[r2SCAN meta-GGA] KNbSe2 (P63/mmc, no. 194): net spin moment = 0.0 μB per atom
[r2SCAN meta-GGA] TaIr12In3B2 (R3m): net spin moment = 0.0 μB per atom
[HSE06 hybrid DFT] AlTaO4 (I41md, no. 109): net spin moment = 0.0 μB per atom
[r2SCAN+U] Fe2Si2O7 (C2/m): net spin moment = 0.0 μB per atom
[r2SCAN meta-GGA] Sc7Nb2B6O6 (P-3m1, no. 164): net spin moment = 0.0 μB per atom
[r2SCAN meta-GGA] SrCu3SbO5 (P2221, no. 17): net spin moment = 0.0 μB per atom
[r2SCAN+U+rVV10] CrTiF8 (C2/c, no. 15) (remark: the magnetic order is undecided): net spin moment = 0.2 μB per atom
[r2SCAN+U] SrTiO2 (R-3m): net spin moment = 0.0 μB per atom
[r2SCAN meta-GGA] LiNb2B6 (P6/mmm, no. 191): net spin moment = 0.0 μB per atom
[r2SCAN+rVV10] Cu2Ni3S4 (P-1, no. 2): net spin moment = 0.0 μB per atom
[r2SCAN meta-GGA] RbLi(NO3)2 (P-421m, no. 113): net spin moment = 0.0 μB per atom
[r2SCAN+rVV10] Y4FeAs4O (I4mm, no. 107) (remark: the magnetic order is undecided): net spin moment = 0.0 μB per atom
[r2SCAN meta-GGA] Al2Hf3N5 (I4/mmm, no. 139): net spin moment = 0.0 μB per atom
[r2SCAN meta-GGA] BaZn3O4 (Pnma, no. 62): net spin moment = 0.0 μB per atom
[r2SCAN meta-GGA] SrW5Ge3 (C2/c, no. 15): net spin moment = 0.0 μB per atom
[r2SCAN+rVV10] BiScSe3 (P21/m): net spin moment = 0.0 μB per atom
[r2SCAN+rVV10] HfNb2O7 (P21/c, no. 14): net spin moment = 0.0 μB per atom
[r2SCAN+rVV10] AuGaTiS4 (Imma): net spin moment = 0.0 μB per atom
[r2SCAN meta-GGA] CsSnAs (P63mc, no. 186): net spin moment = 0.0 μB per atom
[r2SCAN+rVV10] Ru2P3 (C2/m, no. 12): net spin moment = 0.0 μB per atom
[r2SCAN+U] NiPtGeO5 (Pnnm, no. 58): net spin moment = 0.0 μB per atom
[r2SCAN+rVV10] PdGaF7 (C2221, no. 20): net spin moment = 0.0 μB per atom
[r2SCAN meta-GGA] MnRhGa (P3m1): net spin moment = 1.4 μB per atom
[r2SCANh] NaCa6Ni3O12 (C2, no. 5): net spin moment = 0.0 μB per atom
[r2SCAN+rVV10] GaS2 (P21, no. 4): net spin moment = 0.0 μB per atom
[r2SCAN meta-GGA] Sc7HfO4N4 (Cmmm, no. 65): net spin moment = 0.0 μB per atom
[r2SCAN meta-GGA] Ca2TbCr3Te4 (P4mm, no. 99) (remark: 4f moments left out; the magnetic order is undecided): net spin moment = 0.5 μB per atom
[GGA-PBEsol] SmMoRuSi2 (I-4m2) (remark: 4f moments left out): net spin moment = 0.2 μB per atom
[r2SCAN meta-GGA] Ta2Fe3Ge (P63/mmc, no. 194): net spin moment = 0.0 μB per atom
[r2SCAN+U] SrCuMn2O5 (Pnma): net spin moment = 0.8 μB per atom
[r2SCAN meta-GGA] Ca2Ga(CN2)2N (Pmmn): net spin moment = 0.0 μB per atom
[r2SCAN meta-GGA] BaTa5Ni3 (C2/m) (remark: the magnetic order is undecided): net spin moment = 0.0 μB per atom